First-principles data

Pt in Fm-3m, A step (close-packed, with a square microfacet) on the (111) surface, unreconstructed, one layer high | r²SCAN+rVV10 on rescaled PBEsol geometries (remark: not checked against measurements; run without spin, though a magnetic state lies lower; not resolved from the numerical error) | step-step repulsion coefficient A (in an energy per length of A/w² for terraces of width w) 634 meV Å